Formula & System & Functional & Remark & O K-edge absorption onset shift relative to the same atom without the defect [eV] & ΔE_centroid (O K-edge XAS, relative to the same atom without the defect) [eV] \\
\hline
amorphous InGaZnO4 (a-InGaZnO4) & O atom (of a hydroxyl; neighbours Zn at 1.91 Å (which has 4 O), Ga at 2.13 Å (5 O), In at 2.31 Å (6 O); H at 0.979 Å; 0.98 Å from the defect) at interstitial H (charge +1; as a hydroxyl; nearest metals Zn at 2.2 Å, In at 2.5 Å, In at 2.6 Å, Ga at 2.6 Å and In at 2.7 Å) & LAK with a full core hole on r²SCAN geometries & such values missed their lab check; a learned potential made the glass & 2.17 & 0.74 \\
non-crystalline In–Ga–Zn oxide with [In]:[Ga]:[Zn] = 2:1:1 & O atom (neighbours Zn at 1.98 Å (which has 5 O), In at 2.02 Å (5 O), In at 2.15 Å (6 O); 3.02 Å from the defect) at an O vacancy (charge 0; the missing O was bonded to 2 In and 1 Ga; nearest metals Ga at 1.6 Å, In at 1.9 Å, In at 2.6 Å, Zn at 2.7 Å and Zn at 2.9 Å) & r²SCAN with a full core hole & such values missed their lab check; a learned potential made the glass & -0.49 & -0.05 \\
amorphous In-Zn-O with In:Zn = 1:3 & O atom (neighbours Zn at 1.95 Å (which has 4 O), Zn at 2.07 Å (4 O), Zn at 2.08 Å (4 O), In at 2.11 Å (5 O); 2.44 Å from the defect) at an O vacancy (charge 0; the missing O was bonded to 3 In and 1 Zn; nearest metals In at 2.0 Å, In at 2.0 Å, In at 2.7 Å, Zn at 2.7 Å and Zn at 2.9 Å) & r²SCAN with half a core hole & such values missed their lab check; a learned potential made the glass; it may ionize in a larger cell & -0.18 & -0.37 \\
non-crystalline In–Ga–Zn oxide with [In]:[Ga]:[Zn] = 10:1:1 & O atom (of a hydroxyl; neighbours In at 2.29 Å (which has 6 O), In at 2.34 Å (6 O), In at 2.43 Å (6 O); H at 0.974 Å; 0.97 Å from the defect) at interstitial H (charge +1; as a hydroxyl; nearest metals In at 2.6 Å, In at 2.7 Å, In at 2.7 Å, Ga at 2.9 Å and In at 3.0 Å) & LAK with a full core hole on r²SCAN geometries & such values missed their lab check; a learned potential made the glass & 2.24 & 0.72 \\
non-crystalline In–Ga–Zn oxide with [In]:[Ga]:[Zn] = 1:2:1 & O atom (neighbours Ga at 1.84 Å (which has 4 O), Ga at 1.92 Å (4 O), Zn at 2.03 Å (4 O); 2.14 Å from the defect) at an O vacancy (charge 0; the missing O was bonded to 1 In, 2 Ga and 1 Zn; nearest metals Ga at 1.6 Å, In at 1.7 Å, Ga at 2.1 Å, Zn at 2.5 Å and Zn at 3.6 Å) & LAK with a full core hole on r²SCAN geometries & such values missed their lab check; a learned potential made the glass & -0.21 & -0.24 \\